Calculated properties

Task: estimate the PBEsol result for YbI2 in Pnnm (+1.8% shear strain between [001] and [100]).
Answer: photon energy at which the absorption coefficient reaches 10 μm⁻¹ 4.398 eV, R at 589 nm 14.50 %, n at 589 nm 2.230, 589 nm extinction coefficient 0.000, n at 193 nm 2.078 and 193 nm extinction coefficient 1.758

Task: estimate the MS0 result for TaVGe in Imma.
Answer: electronic density of states near the Fermi level (within about 0.2 eV) 0.614 states/eV per atom

Q: What does LDA give for CuScTe2 in P-4m2 (remark: doubtful: it includes the strain energy of another functional's geometry)?
A: The heat of formation is -0.65 eV per atom.

Q: What does r2SCAN+SOC give for V₄Pd in Fmmm (P = 12 GPa)?
A: The computed VBM–CBM gap is 0.00 eV.

Task: estimate the r2SCAN result for Rb2I3BrF2 in Pmm2.
Answer: energy relative to the ordered I4mm structure -6.225 meV per atom

Q: What does r2SCAN give for MgIr2Sn2 in Pmmn?
A: The bulk modulus K is 141 GPa.

Task: estimate the HSE06 result for Ag3LaGa2O6 in C2/m (remark: doubtful).
Answer: hole eff. mass (directional harmonic avg.) 1.324 m_e

Q: What does r2SCAN give for La₂Y₃LuO₉ in P3m1 (uniaxial strain ε = -3.6% along [0001])?
A: The strain energy per atom is 6.946 meV per atom and the uniaxial stress (tension positive) is -3.932 GPa.

Task: estimate the PBEsol result for CoNiInSb in Pmma.
Answer: maximum distance from Ni to its first-shell neighbors 2.612 Å

Q: What does SevenNet-l3i5 (machine-learned potential) give for Be₂HgSSe₂ in Cmc2₁ (remark: without LO-TO splitting)?
A: The highest phonon wavenumber at q = 0 (without LO–TO splitting) is 524 cm-1.

Task: estimate the vdW-DF-cx result for TiSn in P6₃/mmc.
Answer: electronic density of states near the Fermi level (within about 0.2 eV) 0.442 states/eV per atom

Task: estimate the HSE06+D3 result for CdPbO₂ in Pmm2 (P = 8 GPa).
Answer: computed VBM–CBM gap 1.59 eV

Task: estimate the PBEsol result for Nb3Si5C8 in P3m1 (+2.4% uniaxial strain along [1-100], other dimensions held).
Answer: electronic density of states near the Fermi level (within about 0.4 eV) 0.346 states/eV per atom, strain energy per atom 7.401 meV per atom and uniaxial stress (tension positive) 9.017 GPa

Task: estimate the PBEsol result for Si₂CN₄ in Aea2 (uniaxial strain ε = +1% along [010]).
Answer: strain energy per atom 1.460 meV per atom and uniaxial stress (tension positive) 3.544 GPa

Task: estimate the r2SCAN result for PtZn7Ni in Fmm2.
Answer: mass density 9.714 g/cc, nearest-neighbor distance averaged over all atoms 2.593 Å, a 3.786 Å, lattice parameter b 11.31 Å, lattice constant c 11.36 Å and average of the 12 shortest interatomic distances from the Ni site 2.641 Å

Task: estimate the PBEsol+U result for CsRb₂MnO₄ in I-4.
Answer: net magnetic moment μ 0.25 μB/atom

Q: What does HSE06 give for FePtNi3 in Imm2?
A: The net magnetic moment μ is 1.27 μB/atom.

Q: What does GLLB-SC give for InAl5N6 in P3m1?
A: The computed direct band gap is 2.693 eV.

Q: What does PET-OMat-S (machine-learned potential) give for Sc4RuPd2Zn in R-3m?
A: The polycrystalline shear modulus in the Voigt-Reuss-Hill approximation is 44.10 GPa, the isotropic Young's modulus in the Voigt–Reuss–Hill (VRH) scheme is 115.8 GPa, the stiffness matrix element C11 is 163.1 GPa, the stiffness matrix element C12 is 80.13 GPa, the stiffness matrix element C13 is 68.65 GPa and the stiffness matrix element C33 is 170.0 GPa.

Task: estimate the HSE06 result for Pd₂Co₈Ni in C2/m.
Answer: computed VBM–CBM gap 0.00 eV

Q: What does LDA give for CdI2-type nickel dioxide?
A: The polycrystalline shear modulus in the Voigt-Reuss-Hill approximation is 57.65 GPa, the isotropic Young's modulus in the Voigt–Reuss–Hill (VRH) scheme is 145.9 GPa, the stiffness matrix element C11 is 396.6 GPa, the stiffness matrix element C12 is 115.8 GPa and the stiffness matrix element C13 is 41.27 GPa.

Q: What does mBEEF give for C₂H₉N₄Te₄P in Cc?
A: The computed direct band gap is 1.301 eV.

Task: estimate the r2SCAN-L result for C15 ZrCo₂ in Fd-3m.
Answer: electronic density of states near the Fermi level (within about 0.2 eV) 1.282 states/eV per atom

Task: estimate the M11-L result for LiVSe₂ in R3m (+1.5% isotropic strain within the (0001) plane).
Answer: computed VBM–CBM gap 0.20 eV